Calculated properties

an O vacancy with added 2 H near the interface of SiO2 on the polar faces of 4H-SiC, 2.6 Å into the amorphous SiO2 from interface 1, the Si face, (0001), of 4H-SiC against SiO2; TASK (remark: one site in one model; includes a wider rearrangement of the stack; its rebonding leaves an atom further out short of a bond; the same calculation in HSE06 missed its lab check); thermodynamic transition level ε(+2/0) relative to the 4H-SiC valence band maximum: 0.57 eV